First-principles data

Dy9S8F11 in P63/mmc | r²SCAN+rVV10 with independent particles and HSE06's gap, at 589 nm (remark: 4f levels left out) | birefringence at 589 nm (if below the direct band gap): 0.005 | refractive index at 589 nm (for photon energies below the direct gap): 2.28
LiCa3Mg5P5S in #156 | r²SCAN with independent particles and G0W0's gap, at 589 nm | birefringence at 589 nm (if below the direct band gap): 0.036 | refractive index at 589 nm (for photon energies below the direct gap): 2.57
tetragonal garnet CaGeO3 | r²SCAN with independent particles and HSE06's gap, at 589 nm | birefringence at 589 nm (if below the direct band gap): 0.001 | refractive index at 589 nm (for photon energies below the direct gap): 1.82
Mg2Zn5Al2O14H14Br4Cl2F4 in P-1 | r²SCAN+rVV10 with independent particles and HSE06's gap, at 589 nm | birefringence at 589 nm (if below the direct band gap): 0.845
LaZn2NbN4 in P3121 | r²SCAN with independent particles and HSE06's gap, at 589 nm | birefringence at 589 nm (if below the direct band gap): 0.009 | refractive index at 589 nm (for photon energies below the direct gap): 2.76